First-principles data

La4CrTiRu2O12 (space group P21/c) was studied in DFT-r2SCAN, where its volume equals 12.3 Å³ per atom.
Within r2SCAN (on a learned potential's structures, which DFT didn't relax again where its forces were small, with any size correction from that potential's own relaxations), cubic TcBaO$_{3}$ (space group Pm$\bar{3}$m, No. 221) is found to have a migration barrier for interstitial Cu along the easiest path of 1.04 eV.
Within DFT-r2SCAN, orthorhombic TaAuS$_{3}$ (space group Cmcm, No. 63) is found to have a theoretical band gap of 0.00 eV.
Within r2SCAN+rVV10, 1T-VSe$_{2}$ (space group P$\bar{3}$m1, No. 164) is found to have a barrier to sliding of 2.62 meV/Å² and a barrier to sliding, at the harder gap if there are two of 2.62 meV/Å².
The (109) surface of W2Pt5Cu2 (space group I4/mmm) was studied in DFT-r2SCAN, where its surface energy equals 2.04 J/m².
The (001) surface of Ta6RhSe2 (space group I4/mmm) was studied in r2SCAN+rVV10, where its surface energy equals 0.25 J/m².
Within DFT-r2SCAN, tetragonal Al$_{2}$CS (space group P$\bar{4}$m2, No. 115) is found to have a formation energy of -0.67 eV per atom.
Within DFT-r2SCAN, tetragonal Zr$_{2}$SiAsS$_{2}$ (space group P$\bar{4}$m2, No. 115) is found to have a shear modulus of 60 GPa and a Young's modulus of 156 GPa.
tetragonal Al$_{7}$AuF$_{24}$ (space group I4/m, No. 87) was studied in r2SCAN0, where its volume equals 11.8 Å³ per atom.
Within DFT-r2SCAN, the (310) tetragonal ordered In$_{0.5}$Al$_{0.5}$Te surface (space group I4/mcm, No. 140) is found to have a surface energy of 0.20 J/m².
Within DFT-HSE06, tetragonal In$_{4}$Tl$_{3}$KTe$_{8}$ (space group P422, No. 89) is found to have a theoretical band gap with spin-orbit coupling of 1.30 eV.
Within DFT-r2SCAN, orthorhombic Si$_{34}$B$_{2}$C$_{35}$O (space group Pmm2, No. 25) is found to have a density of 3.20 g/cm³, an energy above competing phases of 26 meV/atom and a cohesive energy of 6.44 eV/atom.
Within the study of doping limits (r2SCAN+rVV10, against HSE06's band edges), triclinic ordered Cd$_{0.5}$Zn$_{0.5}$Se$_{0.125}$S$_{0.875}$ (space group P1, No. 1) is found to have a p-type doping limit above the valence-band top of -0.24 eV, a n-type doping limit below the conduction-band bottom of -0.27 eV and a higher doping limit of -0.24 eV.
Within r2SCAN+rVV10, trigonal ordered TlAlW$_{1.5}$Mo$_{0.5}$O$_{8}$ (space group P3m1, No. 156) is found to have a shear modulus of 31 GPa and a Young's modulus of 78 GPa.
rhombohedral Ga$_{3}$ScO$_{6}$ (space group R$\bar{3}$, No. 148) was studied in DFT-r2SCAN, where its net magnetic moment equals 0.00 μB per atom.
monoclinic Ca$_{4}$H$_{8}$N$_{2}$ (space group Cm, No. 8) was studied in DD-r2SCANH, where its excess of the least direct gap over the band gap by DD-r2SCANH equals 1.43 eV.
Within DFT-r2SCAN, orthorhombic ordered K$_{0.75}$Na$_{0.25}$C$_{6}$ (space group Pmm2, No. 25) is found to have a theoretical band gap of 0.00 eV.
Ta3W2Ni4 (space group I4/mmm) (compare: mixture) was studied in BEEF-vdW against the same mixture relaxed again, where its energy in BEEF-vdW above the mixture of its competing phases equals 16 meV per atom.
Within the study of a defect (r2SCAN+rVV10, against HSE06's band edges, with one trapped carrier's self-interaction removed), P replacing S (PS) in tetragonal InZn$_{3}$LiS$_{5}$ (space group I$\bar{4}$, No. 82) is found to have a defect's formation energy in mid-gap, under the growth that favours it of 1.26 eV.
orthorhombic CoSrGe$_{2}$ (space group Cmcm, No. 63) was studied in DFT-r2SCAN, where its largest atomic moment equals 0.73 μB, its magnetisation equals 0.00 T, its size of the spin polarisation at Fermi level equals 0.00 % and its lead of parallel spins over the best other order equals -8 meV per magnetic atom.
cubic GaNaCs$_{2}$F$_{6}$ (space group Fm$\bar{3}$m, No. 225) was studied in PBE0, where its net magnetic moment equals 0.00 μB per atom.
Within DFT-r2SCAN, YCuMg3S5 (space group C2/m) is found to have a shear modulus of 38 GPa and a Young's modulus of 98 GPa.
WMoO6 (space group P2/m) was studied in r2SCAN+U, where its density equals 5.67 g/cm³ and its energy above competing phases equals 18 meV/atom.
Within DFT-r2SCAN, Ta2Mo2O11 (space group R-3m) is found to have a density of 5.13 g/cm³, an energy above competing phases of -4 meV/atom and a cohesive energy of 6.45 eV/atom.
the (01$\bar{1}$3) trigonal Ga$_{3}$Pt$_{2}$ surface (space group P$\bar{3}$m1, No. 164) was studied in DFT-r2SCAN, where its surface energy equals 0.90 J/m².
Within DFT-HSE06, Mg2ZnSeS2 (space group Cmc21) is found to have a net magnetic moment of 0.00 μB per atom.
tetragonal Al$_{3}$NaAs$_{2}$Te$_{2}$ (space group P$\bar{4}$m2, No. 115) was studied in r2SCAN+rVV10, where its net magnetic moment equals 0.00 μB per atom.
Within DFT-r2SCAN, tetragonal Ir$_{4}$YB$_{4}$ (space group P4$_{2}$/n, No. 86) is found to have a volume of 12.7 Å³ per atom.
Cd3BeO4 (space group Pmn21) was studied in DFT-r2SCAN, where its formation energy equals -1.58 eV per atom.
the (11$\bar{1}$) monoclinic GaCuTeSe surface (space group Cc, No. 9) was studied in r2SCAN+rVV10, where its surface energy equals 0.58 J/m².
the (110) monoclinic MoBa$_{2}$O$_{3}$F$_{4}$ surface (space group Cc, No. 9) was studied in DFT-r2SCAN, where its surface energy equals 0.44 J/m².
the (118) tetragonal Ba$_{3}$O$_{4}$ surface (space group I4/mmm, No. 139) was studied in DFT-r2SCAN, where its surface energy equals 0.56 J/m².